First-principles data

HISS predicts that RbCl2F (space group Cm) (remark: doubtful) has a hole mass (harmonic mean over directions) of 4.608 m_e.

optPBE-vdW predicts that MgTiO₃ perovskite (space group Pnma, orthorhombic) has a hole mass (harmonic mean over directions) of 0.736 m_e.

PBEsol predicts that beryllium cadmium oxide (BeCd₂O₃) (space group Cmc2₁, orthorhombic) has a hole mass (harmonic mean over directions) of 2.177 m_e, a shear modulus (Hill average) of 39.86 GPa, a Young's modulus (Hill average) of 108.8 GPa, a Poisson's ratio (Hill average) of 0.365 and a longitudinal speed of sound in a polycrystal of 5.367 km/s.

HSE06 predicts that BaAu₂SnSe₃S (space group P1, triclinic) has a hole mass (harmonic mean over directions) of 0.595 m_e and an energy of mixing from BaAu2SnS4 and BaAu2SnSe4 in the I222 structure of 2.673 meV/atom.

GLLB-SC predicts that a two-dimensional structure of LiH₂N (space group C2/c, monoclinic) (3L) has a hole mass (harmonic mean over directions) of 1.167 m_e.

r²SCAN predicts that Sc₅CuSe₅S₃ (space group Cm, monoclinic) has a hole mass (harmonic mean over directions) of 0.897 m_e and an energy of mixing from Sc5CuS8 and Sc5CuSe8 in the F-43m structure of 0.894 meV/atom.

r²SCAN gives K2B4BiPO12 (space group P-1) (remark: doubtful) a hole mass (harmonic mean over directions) of 3.958 m_e.

TASK gives HfPt3S8 (space group C2/m) (remark: doubtful: differences from other cells or methods may come from unequal k-meshes, smearings or other settings) a hole mass (harmonic mean over directions) of 1.675 m_e.

r²SCAN gives Mg₂InPN₄ (space group Pmn2₁, orthorhombic) (remark: doubtful) a hole mass (harmonic mean over directions) of 1.653 m_e.

r2SCAN+D4 predicts that RbGaSbH (space group P3m1, trigonal) (remark: doubtful) has a hole mass (harmonic mean over directions) of 0.135 m_e.

r2SCAN+D3(BJ) gives a two-dimensional structure of As₂O₃ (space group C2, monoclinic) (2L) a hole mass (harmonic mean over directions) of 1.105 m_e.

r²SCAN gives CaAg₂GeS₂Se₂ (space group C2, monoclinic) a hole mass (harmonic mean over directions) of 0.382 m_e.

In experiments on TiO2 (anatase, I41/amd), the hole mass is 0.8 m_e. PBEsol gives titanium oxide (TiO₂) (space group P6₃/mmc, hexagonal) (remark: doubtful) a hole mass (harmonic mean over directions) of 1.417 m_e.

PBEsol predicts that La3YCu4S4Te4 (space group P1) has a hole mass (harmonic mean over directions) of 0.300 m_e, a shear modulus (Hill average) of 36.90 GPa, a Young's modulus (Hill average) of 94.26 GPa, a highest zone-centre vibration of the computed cell of 297.7 cm⁻¹, an energy of mixing from YCuSTe and LaCuSTe in the P21/c structure of 1.825 meV/atom and a Poisson's ratio (Hill average) of 0.277.

r2SCAN+rVV10 gives Ca2MnI6 (space group P-31m) (remark: doubtful) a hole mass (harmonic mean over directions) of 1.084 m_e.

HSEsol predicts that NaLiInGaS₄ (space group I-4, tetragonal) has a hole mass (harmonic mean over directions) of 0.897 m_e.